Calculated properties

| Crystal | Space group | Theory | Energy separation to the next conduction band at the CBM [eV] | Minimum VB1–VB2 splitting over states near the VBM [eV] | Effective hole mass m_h* along the direction of smallest mass [m_e] | Hole effective mass in the heaviest direction [m_e] | abs(E_v↑ − E_v↓) [eV] | Energy separation to the next band at the valence band maximum [eV] |
|---|---|---|---|---|---|---|---|---|
| Zn2CdHgS4 | I-42m, #121 | DFT (r2SCAN) | 2.55 | 0.00 | 0.65 | 0.80 | 0.00 | 0.00 |
| HgAg2GeS4 | I-42m, #121 | DFT (r2SCAN) | 2.55 | 0.00 | 0.92 | 0.99 | 0.00 | 0.00 |
| strontium bromide (SrBr2) | Pbca, #61 | DFT (r2SCAN) | 0.67 | 0.00 | 5.21 | 19.08 | 0.00 | 0.03 |
| Ag2BaGeS4 | I-42m, #121 | DFT (r2SCAN) | 2.08 | 1.32 | 0.50 | 0.90 | 0.00 | 1.49 |
| Cd3HgAs2Br2 | Pmma, #51 | r2SCAN+rVV10 | 1.10 | 0.00 | 0.22 | 4.58 | 0.00 | 0.21 |
| Zn2MgNF3 | P4/mmm, #123 | DFT (r2SCAN) | 2.20 | 0.00 | 0.75 | 1.20 | 0.00 | 0.00 |
| Cd2BaP2 | P-3m1, #164 | DFT (r2SCAN) | 1.09 | 0.00 | 0.35 | 0.70 | 0.00 | 0.00 |
| NH4AlGeO4 | Pna2_1, #33 | DFT (r2SCAN) | 1.93 | 0.00 | 5.48 | 10.15 | 0.00 | 0.18 |
| Sr2PbTiO6 | P21/c | DFT (r2SCAN) | 0.97 | 0.00 | 2.82 | 3.41 | 0.00 | 0.21 |
| Mg2GeS4 | Imma, #74 | r2SCAN+rVV10 | 0.14 | 0.05 | 0.46 | 10.31 | 0.00 | 0.33 |
| InZnCdOF5 | Pc, #7 | r2SCAN+rVV10 | 2.35 | 0.00 | 7.81 | 47.81 | 0.00 | 0.03 |